compound	space group	case	functional	remark	result
Cu3Mg5	Cmmm, #65	-	r²SCAN+SOC	-	density of states within about 0.2 eV of the Fermi level 0.280 states/eV per atom
PdTa	P4/nmm, #129	biaxially strained by -3% in the (001) plane	r2SCAN meta-GGA	-	density of states within about 0.2 eV of the Fermi level 0.495 states/eV per atom; energy relative to the unstrained cell 26.64 meV/atom; mean in-plane stress, positive in tension -8.102 GPa
Zn3PdN	Pm-3m, #221	-	OFR2	-	density of states within about 0.2 eV of the Fermi level 0.377 states/eV per atom
In2Mg	C2/c, #15	-	HSE06 hybrid DFT	-	density of states within about 0.2 eV of the Fermi level 0.405 states/eV per atom
MnP-type NiSi	Pnma	+4.5% biaxial strain in the (001) plane, other dimensions held	DFT (PBEsol)	-	density of states within about 0.2 eV of the Fermi level 0.259 states/eV per atom; energy relative to the unstrained cell 58.74 meV/atom; mean in-plane stress, positive in tension 15.87 GPa
AuCuY2	Fm-3m, #225	lattice fixed to that of Y2CuGa	DFT (PBEsol)	-	density of states within about 0.2 eV of the Fermi level 0.590 states/eV per atom; mean Fermi velocity 4.698 10⁵ m/s; Drude plasma energy (mean over directions) 4.391 eV; resistivity times mean free path, ρλ (mean over directions) 14.46 10⁻¹⁶ Ω m²
VMo2N3	Amm2, #38	-	r2SCAN meta-GGA	-	density of states within about 0.2 eV of the Fermi level 0.503 states/eV per atom; Drude plasma energy (mean over directions) 5.607 eV; resistivity times mean free path, ρλ (mean over directions) 7.575 10⁻¹⁶ Ω m²
Sn4Cu2In	R-3m, #166	-	r²SCAN+SOC	-	density of states within about 0.2 eV of the Fermi level 0.364 states/eV per atom
LaAuGa3	I4mm	-	mBEEF	-	density of states within about 0.2 eV of the Fermi level 0.255 states/eV per atom
WNbTa4	C2/m, #12	biaxially strained by -1.6% in the (010) plane	r2SCAN meta-GGA	-	density of states within about 0.2 eV of the Fermi level 1.091 states/eV per atom; energy relative to the unstrained cell 9.115 meV/atom; mean in-plane stress, positive in tension -5.064 GPa
Ti2NbSe6	R-3, #148	-	HSE06+D3(BJ)	-	density of states within about 0.2 eV of the Fermi level 0.337 states/eV per atom
AlZnAuTi	Pmmm, #47	lattice fixed to that of TiAuZnGa	r²SCAN+SOC	-	density of states within about 0.2 eV of the Fermi level 0.498 states/eV per atom; mean Fermi velocity 4.731 10⁵ m/s
VWTa4	P4/mmm, #123	-	DFT-LDA	-	density of states within about 0.2 eV of the Fermi level 1.141 states/eV per atom
SnPd3Mg2	P-3m1, #164	-	DFT-LDA	-	density of states within about 0.2 eV of the Fermi level 0.336 states/eV per atom
NiAs-type SnAu	-	biaxially strained by +2.4% in the (0001) plane	PBEsol+SOC	-	density of states within about 0.2 eV of the Fermi level 0.350 states/eV per atom; mean Fermi velocity 10.85 10⁵ m/s
AlZr4N3	Pm-3m, #221	-	LDA (VWN)	-	density of states within about 0.2 eV of the Fermi level 0.363 states/eV per atom
Sn3Ge5	P-4m2, #115	biaxially strained by +0.75% in the (110) plane	vdW-DF-C09	-	density of states within about 0.2 eV of the Fermi level 0.057 states/eV per atom
PtZnTiMg	F-43m, #216	-	HSE06 hybrid DFT	-	density of states within about 0.2 eV of the Fermi level 0.380 states/eV per atom; mean Fermi velocity 3.456 10⁵ m/s
WZr5C3	P3m1, #156	-	DFT-LDA	doubtful	density of states within about 0.2 eV of the Fermi level 0.851 states/eV per atom
Au2Cu	I4/mmm	-	r2SCAN meta-GGA	-	density of states within about 0.2 eV of the Fermi level 0.282 states/eV per atom; mean Fermi velocity 11.25 10⁵ m/s; shear modulus (Hill average) 25.57 GPa; Young's modulus (Hill average) 72.71 GPa; Poisson's ratio (Hill average) 0.422; longitudinal speed of sound in a polycrystal 3.409 km/s
Al5Ge	Cmmm, #65	-	WC	-	density of states within about 0.2 eV of the Fermi level 0.405 states/eV per atom
Mo5Ta	P2/m, #10	ε_[100] = +2%, uniaxial	r²SCAN+SOC	-	density of states within about 0.2 eV of the Fermi level 0.474 states/eV per atom
Al4PtRu3	Pmmm, #47	lattice fixed to that of Ru3NiAl4	r2SCAN meta-GGA	-	density of states within about 0.2 eV of the Fermi level 0.471 states/eV per atom
V2CGe	R3m, #160	-	DFT (PBEsol)	-	density of states within about 0.2 eV of the Fermi level 0.660 states/eV per atom; mean Fermi velocity 3.162 10⁵ m/s; shear modulus (Hill average) 116.6 GPa; Young's modulus (Hill average) 293.6 GPa; elastic constant C11 331.5 GPa; elastic constant C12 124.0 GPa
epsilon-TiO	-	+4.5% biaxial strain in (0001), no Poisson relaxation	DFT-LDA	-	density of states within about 0.2 eV of the Fermi level 0.187 states/eV per atom
Ti2NAs	P63/mmc	on the lattice of Ti2NP	OFR2	-	density of states within about 0.2 eV of the Fermi level 0.302 states/eV per atom
CuPdAg4	Pmmm	-	vdW-DF3-opt1	doubtful	density of states within about 0.2 eV of the Fermi level 0.261 states/eV per atom
AgAu2	Immm, #71	-	BEEF-vdW	-	density of states within about 0.2 eV of the Fermi level 0.278 states/eV per atom; mean Fermi velocity 11.73 10⁵ m/s
GaSrN	P4/nmm, #129	ε_[100] = -1%, uniaxial	DFT (PBEsol)	-	density of states within about 0.2 eV of the Fermi level 0.174 states/eV per atom; energy relative to the unstrained cell 0.503 meV/atom; uniaxial stress, positive in tension -0.903 GPa
NbV2C2	R-3m	-	vdW-DF-cx	-	density of states within about 0.2 eV of the Fermi level 0.515 states/eV per atom
Al2CuPd	Fm-3m, #225	-	vdW-DF2	-	density of states within about 0.2 eV of the Fermi level 0.213 states/eV per atom; mean Fermi velocity 12.24 10⁵ m/s
W3FeV4	Im-3m, #229	sheared by +1.8% between the [110] and [001] axes	r2SCAN meta-GGA	-	density of states within about 0.2 eV of the Fermi level 0.470 states/eV per atom; energy relative to the unstrained cell 1.035 meV/atom; shear stress 1.440 GPa